At the DFT-PBEsol level, Zn$_{3}$NiPt (#15) (remark: without LO-TO splitting) shows a top zone-centre optical mode of 239 1/cm. At the PBEsol+D3 level, the (110) surface of MgAu2Bi (P4/mmm) (9.7 Å film) (remark: doubtful: it includes the strain energy of another functional's geometry) shows a surface energy σ of 1.28 J m-2. At the DFT-PBEsol level, a (110)-oriented slab of Pd$_{5}$Sc$_{4}$Ca (~9 Å thick, indexed on the ordered crystal's axes, outermost Ca replaced by Ba) shows a calculated electronic band gap of 0.00 eV. At the HSE12s level, the (001) facet of PbPo (lead polonide) (#225) (6.6 Å thin film) shows a calculated electronic band gap of 1.20 eV.